DFT results

Calculations on TiSi₂O₆ (C222, #21) ((001)-plane biaxial strain: +3%) with DFT-LDA yield an energy relative to the unstrained cell of 8.718 meV/atom and a mean in-plane stress, positive in tension of 3.081 GPa.
Calculations on CdHgSeTe (R3m, #160) ((0001)-plane biaxial strain: +2%) with Stillinger-Weber (force field) yield an energy relative to the unstrained cell of 6.336 meV/atom and a mean in-plane stress, positive in tension of 1.631 GPa.
With WC, we obtain for In3GaSbAs3 (Pm) (-0.75% biaxial strain in the (001) plane) an energy relative to the unstrained cell of 1.258 meV/atom and a mean in-plane stress, positive in tension of -0.785 GPa.
With r2SCAN meta-GGA, we obtain for Al₈P₂As₃Sb₃ (P3m1, #156) (under uniaxial strain of +1.2% in the [0001] direction) an energy relative to the unstrained cell of 1.499 meV/atom and a uniaxial stress, positive in tension of 1.625 GPa.
With r2SCAN meta-GGA, we obtain for Ba₃ZrHf₂O₉ (P4/mmm, #123) ((001)-plane biaxial strain: +1%) an energy relative to the unstrained cell of 3.043 meV/atom and a mean in-plane stress, positive in tension of 3.614 GPa.
With DFT (PBE), we obtain for CuInAl₄S₈ (R3m, #160) ((112̄0)-plane biaxial strain: -1.5%) an energy relative to the unstrained cell of 4.539 meV/atom and a mean in-plane stress, positive in tension of -2.525 GPa.
Calculations on BaSrRuO4 (I4mm) (-3% biaxial strain in the (001) plane) with SevenNet-0 (machine-learned potential) yield an energy relative to the unstrained cell of 13.44 meV/atom and a mean in-plane stress, positive in tension of -5.306 GPa.
Calculations on half-Heusler LuNiSb ((111)-plane biaxial strain: +3.6%) with r2SCAN meta-GGA yield an energy relative to the unstrained cell of 30.04 meV/atom and a mean in-plane stress, positive in tension of 6.480 GPa.
With MACE-MPA-0 (machine-learned potential), we obtain for TaNb3P4 (Pmm2) (+2.4% biaxial strain in the (010) plane) an energy relative to the unstrained cell of 19.14 meV/atom and a mean in-plane stress, positive in tension of 7.837 GPa.
With DFT (PBE), we obtain for KSrCO₃F (P6̄m2, #187) ((0001)-plane biaxial strain: -2%) an energy relative to the unstrained cell of 5.459 meV/atom and a mean in-plane stress, positive in tension of -2.432 GPa.
Calculations on zinc-blende InP (F-43m) (-4.5% biaxial strain in the (001) plane) with GFN1-xTB (tight binding) yield an energy relative to the unstrained cell of 28.02 meV/atom and a mean in-plane stress, positive in tension of -3.848 GPa.
With PBE+D3(BJ), we obtain for wurtzite InN (P63mc) (+1.5% shear strain between [11-20] and [0001]) an energy relative to the unstrained cell of 0.464 meV/atom and a shear stress of 0.633 GPa.
With DFT (PBE), we obtain for MgH2MoO5 (P-1) (-1% uniaxial strain along [001]) an energy relative to the unstrained cell of 0.457 meV/atom and a uniaxial stress, positive in tension of -0.909 GPa.
With AM05, we obtain for MgCd₂SSe₂ (Imm2, #44) ((001)-plane biaxial strain: -3.6%) an energy relative to the unstrained cell of 11.21 meV/atom and a mean in-plane stress, positive in tension of -1.859 GPa.
Calculations on GeSi₂O₆ (C2, #5) ((001)-plane biaxial strain: -1%) with PET-MAD-S 1.6 (machine-learned potential) yield an energy relative to the unstrained cell of 0.695 meV/atom and a mean in-plane stress, positive in tension of -0.863 GPa.
Calculations on NiO (R3̄m, #166) (under uniaxial strain of +2% in the [112̄0] direction) with PET-OMat-S (machine-learned potential) yield an energy relative to the unstrained cell of 2.511 meV/atom and a uniaxial stress, positive in tension of 4.415 GPa.
With r2SCAN meta-GGA, we obtain for GaAl₃Sb₂As₂ (Pm, #6) (under uniaxial strain of +1% in the [010] direction) an energy relative to the unstrained cell of 0.785 meV/atom and a uniaxial stress, positive in tension of 0.976 GPa.
With DFT (PBE), we obtain for zinc-blende GaN (F4̄3m, #216) ((001) in-plane biaxial strain of +1.5%, no out-of-plane cell relaxation) an energy relative to the unstrained cell of 6.138 meV/atom and a mean in-plane stress, positive in tension of 5.398 GPa.
With DFT-LDA, we obtain for B₂NAs (P4̄m2, #115) ((110)-plane biaxial strain: +1%) an energy relative to the unstrained cell of 2.556 meV/atom and a mean in-plane stress, positive in tension of 4.572 GPa.
With GFN1-xTB (tight binding), we obtain for wurtzite GaP ([112̄0], [0001] shear strain component = +1.2%) an energy relative to the unstrained cell of 0.320 meV/atom and a shear stress of 0.382 GPa.
With SevenNet-l3i5 (machine-learned potential), we obtain for PtNiSi2 (Pmc21) (+3% biaxial strain in the (100) plane, other dimensions held) an energy relative to the unstrained cell of 26.89 meV/atom and a mean in-plane stress, positive in tension of 9.842 GPa.
With Stillinger-Weber (force field), we obtain for Hg₂Zn₂S₃Te (P3m1, #156) ([11̄00], [0001] shear strain component = +6.75%) an energy relative to the unstrained cell of 7.041 meV/atom and a shear stress of 1.355 GPa.
With MACE-MPA-0 (machine-learned potential), we obtain for rock-salt MgS ((001)-plane biaxial strain: +3%) an energy relative to the unstrained cell of 12.55 meV/atom and a mean in-plane stress, positive in tension of 3.528 GPa.
With PBE+D3(BJ), we obtain for BiSb₃S₃Te₃ (R3m, #160) (-3% strain along the [100] axis, no transverse cell relaxation) an energy relative to the unstrained cell of 7.152 meV/atom and a uniaxial stress, positive in tension of -2.819 GPa.